## Sb substituting for one Al atom at a depth of 2.2 Å in Al/Ir-terminated IrAl(110)
r²SCAN+rVV10 on rescaled rev-vdW-DF2 geometries results
remark: the same calculation in rev-vdW-DF2 missed its lab check on pure metals
substitution energy (Sb taken from gaseous SbH3 minus 3/2 H2, Al returned to solid Al): 1.85 eV
segregation energy (from the like site 4.4 Å deep, negative if this site is favored): -0.80 eV

## single W-for-Cu substitution in the uppermost atomic plane of Cu(110)
rev-vdW-DF2 results
remark: this method missed its lab check on pure metals; magnetic, but relaxed without spin
substitution energy (W taken from solid W, Cu returned to solid Cu): 3.45 eV
segregation energy (from the like site 3.7 Å deep, negative if this site is favored): 1.40 eV

## substitutional Cl at a site 0.7 Å below the Mo(111) surface, structural relaxation displaces chlorine from the site
RPBE on rescaled rev-vdW-DF2 geometries results
remark: the same calculation in rev-vdW-DF2 missed its lab check on pure metals
substitution energy (Cl taken from gaseous HCl minus ½ H2, Mo returned to solid Mo): -0.41 eV
segregation energy (from the like site 5.2 Å deep, negative if this site is favored): -5.02 eV

## substitutional Mo at the Al site 2.7 Å below the Al-terminated γ-TiAl(110) surface, indexed on the four-atom unit cell
BEEF-vdW on rescaled rev-vdW-DF2 geometries results
remark: the same calculation in rev-vdW-DF2 missed its lab check on pure metals
substitution energy (Mo taken from solid Mo, Al returned to solid Al): 0.81 eV
segregation energy (from the like site 5.5 Å deep, negative if this site is favored): 0.10 eV

## Cu_W in WSi$_{2}$(112) (tetragonal, Si-terminated, site depth 5.1 Å)
BEEF-vdW on rescaled rev-vdW-DF2 geometries results
remark: the same calculation in rev-vdW-DF2 missed its lab check on pure metals
substitution energy (Cu taken from solid Cu, W returned to solid W): 2.43 eV

## substitutional C at the Ti site 0.6 Å below the Si/Ti-terminated C54-TiSi$_{2}$(131) surface, lattice constants ordered a < b < c, carbon displaced from the site upon relaxation
RPBE on rescaled rev-vdW-DF2 geometries results
remark: the same calculation in rev-vdW-DF2 missed its lab check on pure metals; metastable, as a structure with a displaced host atom lies lower
substitution energy (C taken from gaseous CH4 minus 2 H2, Ti returned to solid Ti): 5.09 eV
segregation energy (from the like site 4.6 Å deep, negative if this site is favored): -1.38 eV

## P substituted at the Ta position in non-crystalline TaN, average over sites
PBEsol on r²SCAN geometries results
remark: not checked against measurements; a learned potential made the glass
substitution energy (against bulk P and bulk Ta): 2.57 eV

## one Ta solute atom at a top-plane substitutional site of the Ir(211) stepped surface
r²SCAN+rVV10 on rescaled rev-vdW-DF2 geometries results
remark: the same calculation in rev-vdW-DF2 missed its lab check on pure metals
substitution energy (Ta taken from solid Ta, Ir returned to solid Ir): -1.85 eV
segregation energy (from the like site 4.6 Å deep, negative if this site is favored): 0.28 eV

## substitutional Sn on one Si site 1.4 Å below the Si-terminated NiSi$_{2}$(111) surface
rev-vdW-DF2 results
remark: this method missed its lab check on pure metals; metastable, as the impurity lies lower away from the site
substitution energy (Sn taken from solid α-Sn, Si returned to solid Si): 1.34 eV
segregation energy (from the like site 4.6 Å deep, negative if this site is favored): 0.16 eV

## substitutional O at a top-layer Al site of the Al-terminated RuAl(100) surface, structural relaxation displaces oxygen from the site
BEEF-vdW on rescaled rev-vdW-DF2 geometries results
remark: the same calculation in rev-vdW-DF2 missed its lab check on pure metals; metastable, as the impurity lies lower away from the site
substitution energy (O taken from gaseous H2O minus H2, Al returned to solid Al): 2.16 eV
segregation energy (from the like site 5.8 Å deep, negative if this site is favored): -2.78 eV

## W in place of one Al atom 2.1 Å below the Al/Co-terminated CoAl(110) surface
BEEF-vdW on rescaled rev-vdW-DF2 geometries results
remark: the same calculation in rev-vdW-DF2 missed its lab check on pure metals
substitution energy (W taken from solid W, Al returned to solid Al): 1.10 eV
segregation energy (from the like site 4.1 Å deep, negative if this site is favored): -0.54 eV

## C_Ta defect 4.2 Å beneath the Si-terminated (10$\bar{1}$2) surface of TaSi$_{2}$, structural relaxation displaces carbon from the site
BEEF-vdW on rescaled rev-vdW-DF2 geometries results
remark: the same calculation in rev-vdW-DF2 missed its lab check on pure metals; a host atom moved far off its site; metastable, as the impurity lies lower away from the site
substitution energy (C taken from gaseous CH4 minus 2 H2, Ta returned to solid Ta): 6.67 eV

## one Br atom filling a single Si vacancy in the uppermost plane of the Ni/Si-terminated NiSi (111) facet, b < a < c setting
BEEF-vdW on rescaled rev-vdW-DF2 geometries results
remark: the same calculation in rev-vdW-DF2 missed its lab check on pure metals; metastable, as the impurity lies lower away from the site
substitution energy (Br taken from gaseous HBr minus ½ H2, Si returned to solid Si): -0.06 eV
segregation energy (from the like site 4.9 Å deep, negative if this site is favored): -3.33 eV

## Ni in place of one Al atom 2.3 Å below the Al-terminated θ-CuAl2(001) surface
rev-vdW-DF2 results
remark: this method missed its lab check on pure metals
substitution energy (Ni taken from ferromagnetic solid Ni, Al returned to solid Al): -0.12 eV
segregation energy (from the like site 4.7 Å deep, negative if this site is favored): -0.09 eV

## substitutional P at a top-layer Al site of the Al-terminated Al$_{3}$Ti(110) surface
RPBE on rescaled rev-vdW-DF2 geometries results
remark: the same calculation in rev-vdW-DF2 missed its lab check on pure metals
substitution energy (P taken from gaseous PH3 minus 3/2 H2, Al returned to solid Al): -0.76 eV
segregation energy (from the like site 5.4 Å deep, negative if this site is favored): -0.70 eV

## Mo in place of one Ru atom in the top plane of the Ru(10-10) surface
BEEF-vdW on rescaled rev-vdW-DF2 geometries results
remark: the same calculation in rev-vdW-DF2 missed its lab check on pure metals
substitution energy (Mo taken from solid Mo, Ru returned to solid Ru): -0.24 eV
segregation energy (from the like site 4.6 Å deep, negative if this site is favored): 0.02 eV